First-principles data

α-Ga2O3 (R-3c) with 1.56 at.% of the Ga sublattice occupied by Ge (6.5×10^20 cm^-3), periodically doped with neutral impurities, r2SCAN cell parameters from before doping, excluding SOC by r2SCAN meta-GGA (remark: not checked against measurements) → Fermi energy measured from the bottom of the conduction band 0.879 eV
Hf-doped InAs (F-43m, 5.6×10²⁰ cm⁻³, 3.12% of In sites substituted), neutral dopants in a periodic supercell, lattice constants fixed at the undoped r2SCAN+rVV10 values, without SOC by TASK on r2SCAN geometries (remark: not checked against measurements; the band is ill-defined, so it's taken as rigid; the sampled k-points may miss some valleys; dopant states pin the Fermi level, so the carrier count is an estimate) → Fermi energy measured from the bottom of the conduction band 0.922 eV
Te-doped BP (F-43m, 6.7×10²⁰ cm⁻³, 1.56% of P sites substituted), periodically doped with neutral impurities, r2SCAN cell parameters from before doping, excluding SOC by LAK on r2SCAN geometries (remark: not checked against measurements) → electron Fermi energy (EF − Ec) from the unperturbed host band structure at the same carrier concentration 0.188 eV, N(EF) of the undoped host with rigid bands filled to the same electron concentration 5.4e+21 per eV per cm³
Sn-doped GaSb (F-43m, 5.5×10²⁰ cm⁻³, 3.12% of Ga sites substituted), neutral dopants in a periodic supercell, lattice constants fixed at the undoped r2SCAN+rVV10 values, without SOC by TASK on r2SCAN geometries (remark: not checked against measurements; the sampled k-points may miss some valleys) → electron Fermi energy (EF − Ec) with the donors replaced by host atoms and their electrons compensated by jellium 0.540 eV
P4̅m2 InAlP2 with S at 6.8×10²⁰ cm⁻³ on 3.12% of P sites, ordered alloy, periodically repeated neutral dopants, lattice constants fixed at the undoped r2SCAN values, no SOC by HSE06 on r2SCAN geometries (remark: not checked against measurements) → electron Fermi energy (EF − Ec) from the unperturbed host band structure at the same carrier concentration 0.297 eV, N(EF) of the undoped host with rigid bands filled to the same electron concentration 4.6e+21 per eV per cm³
In2O3 (Ia-3) at a substitutional P doping level of 1.9×10²¹/cm³ (6.25% of In positions), charge-neutral periodic doping, site bonded to 6 oxygen atoms, cell fixed to the undoped r2SCAN lattice, dopant site symmetry 2, no spin-orbit interaction by LAK on r2SCAN geometries (remark: not checked against measurements; the host is distorted throughout the cell) → electron Fermi energy (EF − Ec) from the unperturbed host band structure at the same carrier concentration 2.274 eV, N(EF) of the undoped host with rigid bands filled to the same electron concentration 3.8e+21 per eV per cm³
Zn2SnO4 (P4122), with 3.12% of O replaced by F (1.5 × 10^21 cm^-3), neutral charge state, periodic dopant images, 3 Zn and 1 Sn nearest neighbours, cell held at the pristine r2SCAN lattice, site symmetry 1, SOC neglected by HSE06 on r2SCAN geometries (remark: not checked against measurements; another form is close in energy, and other methods may prefer it) → Fermi energy measured from the bottom of the conduction band 1.413 eV
In2O3 (Ia-3) at a substitutional Se doping level of 1.9×10²¹/cm³ (6.25% of In positions), charge-neutral periodic doping, site bonded to 6 oxygen atoms, cell fixed to the undoped r2SCAN lattice, dopant site symmetry 1, no spin-orbit interaction by HSE06 on r2SCAN geometries (remark: not checked against measurements; another form is close in energy, and other methods may prefer it) → electron Fermi energy (EF − Ec) with the donors replaced by host atoms and their electrons compensated by jellium 1.774 eV